Simulation summary

Q: What does r2SCAN meta-GGA give for LaLuZn2 in P4/mmm?
A: The maximum zone-center phonon frequency without the nonanalytic correction is 138 1/cm, the lowest optical phonon frequency is 73 1/cm and the La vibrational wavenumber (in phase with its own images) is 74 1/cm.

Task: estimate the r2SCAN+rVV10 result for KBa2SnS4Cl in I4/mcm.
Answer: maximum zone-center phonon frequency without the nonanalytic correction 390 1/cm, wavenumber of the most intense Raman band in the 120–400 cm⁻¹ region 383 1/cm, absolute Raman efficiency of the dominant line in the 120–400 cm⁻¹ window 669.3 10⁻⁹ per cm and steradian, Raman efficiency summed over all non-longitudinal modes between 120 and 400 cm⁻¹ 1150.9 10⁻⁹ per cm and steradian and Raman area ratio A_peak/A_total (strongest peak within 120–400 cm⁻¹ over full spectrum) 45 %

Q: What does r2SCAN meta-GGA give for KTeO2F in Cm?
A: The maximum zone-center phonon frequency without the nonanalytic correction is 756 1/cm, the wavenumber of the most intense Raman band in the 120–400 cm⁻¹ region is 357 1/cm, the absolute Raman efficiency of the dominant line in the 120–400 cm⁻¹ window is 217.9 10⁻⁹ per cm and steradian, the Raman efficiency summed over all non-longitudinal modes between 120 and 400 cm⁻¹ is 476.8 10⁻⁹ per cm and steradian and the Raman area ratio A_peak/A_total (strongest peak within 120–400 cm⁻¹ over full spectrum) is 17 %.

Q: What does r2SCAN meta-GGA give for TlMnTe2 in I-4m2?
A: The maximum zone-center phonon frequency without the nonanalytic correction is 224 1/cm, the lowest optical phonon frequency is 30 1/cm and the Tl vibrational wavenumber (in phase with its own images) is 27 1/cm.